Task: estimate the r²SCAN+U result for the monoclinic SrCo4O8 (001) surface in No. 12 (top layer half a plane of Sr, then 4 O).
Answer: surface energy 0.88 J/m²

Task: estimate the r2SCAN meta-GGA result for the orthorhombic AlTi2O5 (100) surface in No. 63 (top layer AlTi2O5, then AlTi2O5).
Answer: surface energy 1.08 J/m²

Q: What does r²SCAN+rVV10 give for the InP (100) surface (top layer half a plane of In, then P)?
A: The surface energy is 1.09 J/m².
Experiment gives InP (F-43m) a surface energy of 0.86 J/m² ((110) face, fracture surface energy).

Q: What does r2SCAN meta-GGA give for the tetragonal NdRh2Ge2 (103) surface in No. 139 (top layer Rh, then Ge)?
A: The surface energy is 1.30 J/m².

Task: estimate the r2SCAN meta-GGA result for the (112) surface of SrAg2Ge2 in I4/mmm (ending in Ge over SrAg2).
Answer: surface energy 0.78 J/m²

Q: What does r2SCAN meta-GGA give for the orthorhombic BaSn (010) surface in No. 63 (top layer Ba, then Sn)?
A: The surface energy is 0.30 J/m².

Task: estimate the r2SCAN meta-GGA result for the (114) surface of TbBi2O4Br in P4/mmm (ending in BiO2 over TbBr).
Answer: surface energy 0.78 J/m²

Q: What does r²SCAN+rVV10 give for the orthorhombic In5As3S3 (110) surface in No. 25 (top layer half a plane of In, then S)?
A: The surface energy is 0.67 J/m².

Task: estimate the r2SCAN meta-GGA result for the cubic Fe2CrSi (110) surface in No. 225 (top layer Fe2CrSi, then Fe2CrSi).
Answer: surface energy 2.27 J/m²

Task: estimate the r²SCAN+rVV10 result for the (10-2) surface of KHC2O4 in P21/c (ending in O over C).
Answer: surface energy 0.24 J/m²

Task: estimate the r2SCAN meta-GGA result for the (001) surface of DyAsTe in Pnma (ending in Dy over Te).
Answer: surface energy 0.87 J/m²

Task: estimate the r2SCAN meta-GGA result for the trigonal MgZn7O8 (11-20) surface in No. 156 (top layer half a plane of Zn4O4, then MgZn3O4).
Answer: surface energy 1.22 J/m²

Q: What does r²SCAN+rVV10 give for the (101) surface of C12H12CdN12 in P-1 (ending in half a plane of N over C, half a plane of N and C)?
A: The surface energy is 0.15 J/m².

Q: What does r2SCAN meta-GGA give for the monoclinic Ti5O2 (331) surface in No. 15 (top layer Ti5O2, then Ti5O2)?
A: The surface energy is 2.23 J/m².

Q: What does r²SCAN+rVV10 give for the (111) surface of C10H12Br4N2Pb in C2/m (ending in Br over Br and 2 H)?
A: The surface energy is 0.21 J/m².

Task: estimate the r2SCAN meta-GGA result for the (10-11) surface of Ru2Pt3 in R-3m (ending in Pt over Ru, Pt and Ru).
Answer: surface energy 2.44 J/m²